Simulation summary

Crystal	Symmetry	Method	Result
TcCrO4	P2_1/c	r2SCAN+U	density 5.71 g/cm³
LuK3I6	C2	r2SCAN+rVV10	density 3.85 g/cm³; energy above competing phases 29 meV/atom; cohesive energy 3.21 eV/atom
MnZnO2	Cm	r2SCAN+U	density 5.03 g/cm³; energy above competing phases 14 meV/atom
Li2SrAg2	I4/mmm	DFT-r2SCAN	density 4.54 g/cm³; energy above competing phases 65 meV/atom; states at Fermi level 0.43 per eV per atom
Ni4HfAs2	P4_2/mnm	DFT-r2SCAN	density 10.26 g/cm³; energy above competing phases 12 meV/atom; cohesive energy 4.89 eV/atom; states at Fermi level 0.77 per eV per atom
BaC6	P63/mmc	r2SCAN+rVV10	density 4.09 g/cm³; energy above competing phases -46 meV/atom; cohesive energy 7.09 eV/atom; states at Fermi level 0.21 per eV per atom
AlScCO	R-3m	r2SCAN+rVV10	density 3.59 g/cm³; cohesive energy 6.58 eV/atom
NiPr2O4	P4_2/ncm	r2SCAN+U	density 7.17 g/cm³; energy above competing phases 11 meV/atom